Crystal, Space group, Case, Method, Remark, Result
"the gas-phase dissociative electron attachment e⁻ + 1,3-C4F6 → C2F3⁻ + C2F3", -, "parent molecule: hexafluoro-1,3-butadiene", ωB97M-V//ωB97X-D3(BJ), not checked against measurements, thermochemical threshold at 0 K 3.10 eV
the reaction 4 RhSi(s) + Rh(CH2CHCH2)(CO)2(g) → Rh5Si3(s) + SiO2(s) + 15/4 C(s) + 5/4 CH4(g), -, -, RPBE//rev-vdW-DF2, "this method missed its lab check, putting depositions too far uphill", "ΔE_rxn (electronic) -5.54 eV; Gibbs reaction energy at 200 °C, all gases at 1 bar each -5.08 eV; Gibbs reaction energy at 300 °C, all gases at 1 bar each -5.00 eV; Gibbs reaction energy at 400 °C, all gases at 1 bar each -4.91 eV"
a-InGaZnO₄ at a low density of 5.24 g/cm³, -, "Zn atom (bonded to 4 O; 2.45 Å from the defect) at an O vacancy holding two H (charge +2; as one H on metal and a hydroxyl; the missing O was bonded to 2 Ga and 1 Zn; nearest metals Ga at 1.8 Å, Zn at 2.0 Å, Ga at 2.7 Å, Zn at 3.1 Å and Zn at 3.6 Å)", LAK on r²SCAN geometries, such values missed their lab check; a learned potential made the glass, ⁶⁷Zn NMR quadrupolar coupling parameter C_Q -31.9 MHz
bare Ru(0001), -, "reaction ZnEt2 → ZnEt* + Et* (dissociative adsorption), 1.01 nm² cell", RPBE//r²SCAN+rVV10, not checked against measurements, "reaction energy relative to the separated reactants -0.80 eV; energy of the product at the best site found, relative to the separated reactants -1.01 eV"
tungsten osmium boride (W₂OsB₂), "Pnnm, orthorhombic", "relaxed using the r2SCAN functional, c the shortest axis and b the longest", r²SCAN, -, Sharvin conductance per unit area through the (001) plane 0.649 ×10¹⁵ S/m²; Sharvin conductance per unit area through the (100) plane 0.434 ×10¹⁵ S/m²; Sharvin conductance per unit area through the (010) plane 0.518 ×10¹⁵ S/m²; Sharvin conductance per unit area through the (110) plane 0.471 ×10¹⁵ S/m²; Sharvin conductance per unit area through the (101) plane 0.614 ×10¹⁵ S/m²; Sharvin conductance per unit area through the (011) plane 0.639 ×10¹⁵ S/m²
4H-SiC, -, "Si-site As neighboring a H interstitial, 4H polytype, charge 0, on the Si site with 4 C at 1.88 to 1.89 Å, atom: C with 4 Si at 1.86 to 1.89 Å, 2.2 Å from the defect", r²SCAN ΔSCF, such values missed their lab check, carbon 1s core-electron binding energy minus its value at the same site in the defect-free lattice -0.24 eV; C 1s XPS chemical shift vs. the mean of all carbon sites in the defect-free crystal -0.22 eV; initial-state contribution to the C 1s core-level shift relative to the same site in the perfect crystal -0.21 eV; final-state relaxation contribution to the C 1s BE shift from the perfect-lattice value at the same site -0.03 eV
isolated system of one neutral gold atom and one neutral lead atom, -, putative electronic ground state, scalar-relativistic r²SCAN, -, energy of the highest occupied orbital at an internuclear distance of 0.45 Å -3.34 eV; energy of the highest occupied orbital at an internuclear distance of 0.5 Å -3.77 eV; energy of the highest occupied orbital at an internuclear distance of 0.6 Å -2.18 eV; energy of the highest occupied orbital at an internuclear distance of 0.7 Å -2.93 eV; energy of the highest occupied orbital at an internuclear distance of 0.8 Å -3.64 eV; energy of the highest occupied orbital at an internuclear distance of 0.9 Å -4.86 eV
non-crystalline In-Ga oxide of metal composition In:Ga = 1:5, -, "O atom (of a hydroxyl; neighbours Ga at 1.94 Å (which has 5 O), Ga at 2.16 Å (5 O); H at 0.978 Å; 0.98 Å from the defect) at interstitial H (charge -1; as a hydroxyl; nearest metals Ga at 2.6 Å, Ga at 2.6 Å, Ga at 2.7 Å, Ga at 2.8 Å and Ga at 2.8 Å)", LAK ΔSCF on r²SCAN geometries, "a learned potential made the glass; metals trap two of the electrons, and in HSE06 such forms are almost never as stable as charge +1; includes a lasting rearrangement of the glass; without the cell's charged background, about 0.2 eV higher per unit of positive charge", O 1s XPS binding energy shift vs. the mean over O atoms in the defect-free film 0.38 eV
CH adsorbate layer on the Si termination of ZrSi₂(021) (axis convention c < a < b), -, surface cell area 0.92 nm², rev-vdW-DF2, not checked against measurements, "average formation energy per adsorbate at a coverage of 1.1 nm⁻², relative to gas-phase CH₄ and H₂ 0.69 eV; average formation energy per adsorbate at a coverage of 4.4 nm⁻², relative to gas-phase CH₄ and H₂ 0.87 eV; average formation energy per adsorbate at a coverage of 6.6 nm⁻², relative to gas-phase CH₄ and H₂ 1.15 eV"
formation of surface-bound Al(acac) and one Cl adatom from Al(acac)Cl adsorbed on the Al/Ni-terminated (110) facet of NiAl, -, acac: acetylacetonate, harmonic transition-state theory on optB88-vdW//rev-vdW-DF2, the same calculation in rev-vdW-DF2 missed its lab check on barriers, "log₁₀ of the forward rate constant k_f (s⁻¹) at 200 °C 5.3; log₁₀ of the forward rate constant k_f (s⁻¹) at 300 °C 6.8; log₁₀ of the forward rate constant k_f (s⁻¹) at 400 °C 7.8; 300 °C reverse rate constant per site at unit coverages, log10(k/s⁻¹) 13.1"
"atomic O adsorbed on fluorinated monoclinic ZrO2(001), with 7.5 bridging F per nm²", -, coverage 0.93 per nm², r²SCAN+rVV10, -, "net charge of the adsorbed species by Bader partitioning -0.63 e; adsorption-induced vacuum level shift 0.01 eV; adsorbate magnetic moment, Hirshfeld spin analysis, magnitude 0.00 μ_B"
Rh, "Fm3̄m, cubic", "hop of a single Mg impurity into an adjacent Rh vacancy, hop length 2.69 Å, hop vector (0, 0.5, 0.5) in units of the lattice vectors a, b, c", PBEsol, not checked against measurements, migration barrier 0.60 eV